Computed values

formula  space group  system  functional  remark  result
rock-salt magnesia  -  Ti substituting for Mg, in its lowest form at each charge  DFT-HSE06  not checked against measurements  isotropic principal value of the elastic dipole (positive if it expands the crystal) (charge +2, Fermi level at the valence band top) 3.0 eV
amorphous SiC:H with a hydrogen content of 42 at.% (simulation cell Si40C44H60)  -  reaction Si-Si + H2 → Si-H + H-Si of one molecule with one Si-Si bond, at one 2.4 Å bond picked for a low transition state, with the attacked Si bonded to 3 C and 1 Si, and the leaving Si to 3 C and 1 Si at angles of 96°, 101° and 118° to the bond  PBE0-D3(BJ) on r2SCAN+rVV10 geometries  the same calculation in r2SCAN+rVV10 missed its lab check on reaction energies; the glass is a bond-switching model  reaction energy (from the free gas and the empty glass, negative if favourable) 0.15 eV
unmodified (-111) face of monoclinic-phase ZrO2  -  reaction Zr* + Hhfac(g) → Zr(hfac)* + H* (on O) at a top Zr atom (originally bonded to 6 O), 1.33 nm² cell  rev-vdW-DF2//r2SCAN+rVV10  not checked against measurements  reaction energy of the ligand's uptake -2.51 eV
the aqueous cleavage of the Ge-H bond of GeH(SiH3)(OH)-H (a cluster model of SiGe) by HF2⁻  -  3 further explicit waters, etchant at 1 mol/L, associative path  ωB97M-V/SMD//B3LYP-D4  this method missed its lab check; the change with temperature is unreliable; ωB97M-V's barriers for Ge and SiGe are far above those from measured etch rates  Gibbs energy barrier at 80 °C (largest rise from the reactants or any minimum reached first) 125.3 kJ/mol; log10 of the Eyring rate per bond in s⁻¹ (80 °C, 1 mol/L of etchant) -5.7
Si0.5Ge0.5(100)-(2×1), with one Cl on each dimer atom  -  recoil ejection of SiCl from the surface, kick along the outward normal to the group SiCl as a whole, which has 1 Si-Si and 2 Si-Ge bonds to the surface and whose Si lies 2.05 Å below the highest atom, 1.22 nm² cell at 0 K, one trajectory after a recoil of 7.958 eV  r2SCAN molecular dynamics  -  largest displacement in the slab (as the SiCl comes clear) 1.03 Å
gaseous Ir(OH)  -  name: hydroxoiridium  ωB97M-V without VV10//ωB97X-D3(BJ)  not checked against measurements  mean static electronic polarizability 7.30 Å³
polar orthorhombic (Pca21) Hf0.5Zr0.5O2 with Zn on 6.25% of the cation sites and compensating vacancies on 3.12% of the O sites  -  stress-free, one quasi-random Hf15Zr15Zn2O62 cell  HSE06 on r2SCAN+rVV10 geometries  not checked against measurements  theoretical band gap (counting any defect levels) 5.21 eV
dissociation of adsorbed MoO(OH)Cl2 into MoO2Cl2* and H* on Si-terminated Mo5Si3(110)  -  -  optB88-vdW//rev-vdW-DF2  this method puts whole depositions too far uphill; a bond is so stretched that an adsorbate may be little more than its pieces  reaction energy (each species adsorbed separately) 0.18 eV
the gas-phase reaction GaMe3 + NH3 → GaMe2(NH2) + CH4  -  -  transition-state theory on CCSD(T)//PBE0-D3(BJ)  not checked against measurements; the barrier from the reactants' complex may be much higher  log10 of the rate per molecule in s⁻¹ under 100 Pa of the co-reactant (200 °C) -5.8; log10 of the rate per molecule in s⁻¹ under 100 Pa of the co-reactant (300 °C) -4.3; log10 of the rate per molecule in s⁻¹ under 100 Pa of the co-reactant (400 °C) -3.2
α-cristobalite SiO2(101) with 4.9 Q³ silanols/nm²  -  C atom (in C6H15O3Si; bonded to 2 H, O and C; one of 3 alike) of the adsorbed product of the step O-H* + Si(OEt)4 → O-Si(OEt)3* + EtOH, coverage 0.61 per nm²  PBEsol ΔSCF on r2SCAN+rVV10 geometries  not checked against measurements; the product may have lower forms  core-level C 1s binding-energy shift (relative to C bonded to 2 H, O and C in gaseous Si(OEt)4) 0.15 eV
gaseous SnF4(py)⁺  -  doublet, in loosely held pieces, cation of: tetrafluoro(pyridine)tin  ωB97X-D3(BJ)  -  Hirshfeld charge on the Sn atom 1.00 e; least positive Hirshfeld charge on one F atom -0.25 e; most positive Hirshfeld charge on one F atom -0.22 e; Hirshfeld spin population on the Sn atom 0.01; lowest Hirshfeld spin population on one F atom 0.00; highest Hirshfeld spin population on one F atom 0.01
CH3CH(CH3)CH3(ads) on RhAl(110) with Al/Rh termination  -  -  r2SCAN+rVV10//rev-vdW-DF2  the same calculation in rev-vdW-DF2 missed its lab check on binding energies  harmonic free energy of adsorption at 10 Pa (200 °C) 0.54 eV; harmonic free energy of adsorption at 10 Pa (300 °C) 0.76 eV; harmonic free energy of adsorption at 10 Pa (400 °C) 0.98 eV
hexagonal gallium(III) nitride  -  P-P pair (P_N–P_N), charge 0, atom: P with 4 Ga at 2.19 to 2.21 Å, part of the defect  HSE06 ΔSCF on r2SCAN geometries  such values missed their lab check, which had only other elements  core-level P 2p binding-energy shift (relative to P on Ga's site at charge +2) -6.30 eV
a single Cu adatom at a B step (with a triangular microfacet), with W in every second site of its edge, of Cu(111)  -  -  DFT-PBEsol  the same calculation in r2SCAN+rVV10 missed its lab check on barriers; the added element's arrangement is assumed  hopping barrier on the upper terrace 0.048 eV; barrier for descending the step by a hop, from its upper edge 0.207 eV; Ehrlich-Schwoebel barrier by a hop (descent saddle less terrace saddle) -0.184 eV; barrier for descending the step by exchange, from its upper edge 0.011 eV; Ehrlich-Schwoebel barrier by exchange (descent saddle less terrace saddle) -0.380 eV
a-InGaZnO (In:Ga:Zn = 1:3:6)  -  O atom (bonded to 1 In, 1 Ga and 1 Zn; 3.34 Å from the defect) at an O vacancy holding one H (charge -1; as H on metal; the missing O was bonded to 2 Ga and 2 Zn; nearest metals Ga at 1.3 Å, Zn at 1.8 Å, Zn at 2.0 Å, Zn at 3.1 Å and Ga at 3.6 Å)  DFT-r2SCAN  not checked against measurements; a learned potential made the glass; metals trap two of the electrons, and in HSE06 such forms are almost never as stable as charge +1; includes a lasting rearrangement of the glass; without the cell's charged background, about 0.2 eV higher per unit of positive charge; with the core hole its sign may differ  initial-state O 1s binding-energy shift (relative to its element's mean in the defect-free film) -0.23 eV; initial-state O 1s binding-energy shift (relative to the same atom without the defect) -0.04 eV
cubic InAs (indium(III) arsenide)  F-43m  substitutional Ca on the In sublattice at an anti-phase boundary on (110), after sliding sideways from the ideal structure, charge -1  DFT-r2SCAN  not checked against measurements; the reference site may not be converged  segregation energy (on the site nearest the fault plane, negative if bound) 0.736 eV; segregation energy (on the lowest site near the fault, negative if bound) -0.139 eV